Crystal	Functional	Remark	Result
Fm-3m NaF(100) on P213 RuSi(100)	r2SCAN+rVV10	-	work of separation 0.751 J/m²; shortest distance across 2.34 Å; interface dipole -1.44 eV
InAs(110) on top of CaTe(100)	r2SCAN+rVV10	-	work of separation 0.315 J/m²; shortest distance across 3.17 Å; interface dipole 0.621 eV
Fm-3m Ag(111) on Pnma GeSe(100)	r2SCAN+rVV10	this method failed a lab check: work of separation	work of separation 0.897 J/m²
Fm-3m NbN(100) on Pnma Cs2S(001)	r2SCAN+rVV10	this method failed a lab check: work of separation	work of separation 0.513 J/m²
ScNiSb(110) on top of SrSiO3(11-1)	r2SCAN+rVV10	-	work of separation 0.865 J/m²; shortest distance across 2.10 Å; interface dipole 0.786 eV
CaMg2Bi2(0001) on top of GaAs(111)A, coincidence cell 2	r2SCAN+rVV10	-	work of separation 0.975 J/m²; shortest distance across 2.70 Å; interface dipole -0.876 eV
Pbca HfO2(001) on Pnna GeAsSe(001)	r2SCAN+rVV10	-	work of separation 0.383 J/m²; shortest distance across 2.71 Å; interface dipole 1.28 eV
TaSe3(001) on top of BiInO3(010)	r2SCAN+rVV10	this method failed a lab check: work of separation	work of separation 0.674 J/m²
CsPbF3(110) on top of tetragonal BaTiO3(100), coincidence cell 3	r2SCAN+rVV10	-	work of separation 1.44 J/m²; shortest distance across 1.94 Å; interface dipole -0.663 eV
WS2(0001) on top of BaO2(001)	r2SCAN+rVV10	-	work of separation 0.398 J/m²; shortest distance across 2.97 Å; interface dipole 0.206 eV
Pt(111) on top of RbCl(100)	r2SCAN+rVV10	this method failed a lab check: work of separation	work of separation 0.519 J/m²
MgB9N(0001) on top of Li2O(111)	r2SCAN+rVV10	-	work of separation 0.761 J/m²; shortest distance across 2.10 Å; interface dipole 2.21 eV
ZnSiAs2(100) on top of monoclinic Al2O3(100)	r2SCAN+rVV10	-	work of separation 0.218 J/m²; shortest distance across 2.88 Å; interface dipole -0.334 eV
Sm(0001) on top of cubic TaN(100)	r2SCAN+rVV10	-	work of separation 2.75 J/m²; shortest distance across 2.30 Å; contact potential 0.285 eV
Pt(111) on top of NbGa3(101)	r2SCAN+rVV10	-	work of separation 4.30 J/m²; shortest distance across 2.33 Å; contact potential 1.32 eV
Fm-3m RbH(110) on Aea2 Si2CN4(100)	r2SCAN+rVV10	-	work of separation 1.23 J/m²; shortest distance across 1.49 Å; interface dipole -1.48 eV
P-4m2 AlGaAs2(100) [zincblende (110)] on Fddd Sc2Se3(001)	r2SCAN+rVV10	-	work of separation 1.24 J/m²; shortest distance across 2.45 Å; interface dipole 0.470 eV
Mg(0001) on top of YRh2(111)	r2SCAN+rVV10	-	work of separation 2.26 J/m²; shortest distance across 2.68 Å; contact potential 0.442 eV
Pd(111) on top of Zr(0001)	r2SCAN+rVV10	-	work of separation 5.38 J/m²; shortest distance across 2.49 Å; contact potential 0.899 eV
Pd2Si(11-21) on top of cubic CdSe(110)	r2SCAN+rVV10	this method failed a lab check: work of separation	work of separation 0.954 J/m²
TaO2(100) on top of Rb2Se3(110)	r2SCAN+rVV10	this method failed a lab check: work of separation	work of separation 0.901 J/m²
I41/amd ScVO4(101) on Pa-3 MgSe2(110)	r2SCAN+rVV10	-	work of separation 0.747 J/m²; shortest distance across 2.07 Å; interface dipole -0.790 eV
Fm-3m TaN(100) on I-42d AgInTe2(001)	r2SCAN+rVV10	this method failed a lab check: work of separation	work of separation 0.998 J/m²
Na(110) on top of Nb3B4(101), coincidence cell 3	r2SCAN+rVV10	-	work of separation 1.51 J/m²; shortest distance across 2.70 Å; contact potential -1.71 eV
Pt(111) on top of TaTe2(20-1)	r2SCAN+rVV10	-	work of separation 1.59 J/m²; shortest distance across 2.55 Å; contact potential 0.901 eV
Ba2HfS4(110) on top of CuInSe2(101)	r2SCAN+rVV10	-	work of separation 0.655 J/m²; shortest distance across 2.48 Å; interface dipole -0.639 eV
P-3m1 Ba3MgNb2O9(10-12) on Amm2 KNbO3(010), fit 2	r2SCAN+rVV10	-	work of separation 1.32 J/m²; shortest distance across 2.09 Å; interface dipole -0.427 eV
GaP(111)B on top of SrCuAs(0001)	r2SCAN+rVV10	-	work of separation 1.62 J/m²; shortest distance across 2.62 Å; interface dipole 2.45 eV
Na3As(0001) on top of rhombohedral GeTe(11-20)	r2SCAN+rVV10	-	work of separation 0.914 J/m²; shortest distance across 2.35 Å; interface dipole -2.24 eV
Nd2O3(0001) on top of Er2O2Se(0001)	r2SCAN+rVV10	-	work of separation 2.41 J/m²; shortest distance across 2.26 Å; interface dipole -0.321 eV
Pt(100) on top of Tc(10-10), coincidence cell 4	r2SCAN+rVV10	-	work of separation 5.71 J/m²; shortest distance across 2.59 Å; contact potential 1.09 eV
TiSb2(110) on top of Cu(100), coincidence cell 4	r2SCAN+rVV10	-	work of separation 2.23 J/m²; shortest distance across 2.41 Å; contact potential 0.194 eV